Computed values

crystal & case & theory & remark & Bader charge on Ta in the ground state [e] & Bader charge on Ta in the core-hole state, including the charge of the hole [e] & difference between the highest and lowest initial-state Ta 4f7/2 shifts of like atoms [eV] \\
\hline
bare Ta(110) & surface Ta atom (bonded to 2 H and 10 Ta; level with the adsorbate-free surface's top heavy atom; one of 2 alike) beside reacted AsH3 (split into As (on Ta) and 3 × H (on Ta)), coverage 0.81 per nm² & r2SCAN on r2SCAN+rVV10 geometries & other products may be lower & 0.32 & -0.39 & 0.12 \\